DFT results

## Mn₂IrCo₂PdGa₂ in P4̄m2, at 4 GPa
r2SCAN results
lattice parameter a: 4.179 Å
c-axis length: 5.867 Å
density ρ: 10.79 g/cm^3
⟨dNN⟩: 2.548 Å
minimum first-shell distance around Ga: 2.550 Å
maximum first-shell Ga–neighbour separation r_max: 2.555 Å